{"formula": "(11-20) 180° domain wall in wurtzite Zn0.833Be0.167O", "case": "the armchair inversion boundary, one random arrangement of 240 sites", "xc": "r²SCAN on r²SCAN+rVV10 geometries", "remark": "not checked against measurements", "domain wall energy density [mJ/m²]": 217, "mean DW migration barrier, planar wall, per step [mJ/m²]": 154}
{"formula": "(11-20) 180° domain wall in wurtzite Zn0.750Be0.250O", "case": "the armchair inversion boundary, one random arrangement of 240 sites", "xc": "HSE06 on r²SCAN+rVV10 geometries", "remark": "not checked against measurements", "domain wall energy density [mJ/m²]": 169, "mean DW migration barrier, planar wall, per step [mJ/m²]": 184}